{"formula": "hydroxylated (101) face of α-cristobalite SiO2 with 4.9 OH nm⁻² present as single silanols", "case": "band of the O-H stretch of OH bonded to Si (one mode per cell) at the reacting site before the step O-SiMe3* + MoO2Cl2 → O-MoO2Cl* + SiMe3Cl (earlier: SiMe3(NMe2) binds at O-H and loses NMe2 as HNMe2), slab model with a cell area of 1.6 nm²", "xc": "GGA-PBEsol", "remark": "such values missed their lab check in r2SCAN+rVV10", "harmonic wavenumber [cm-1]": 3651}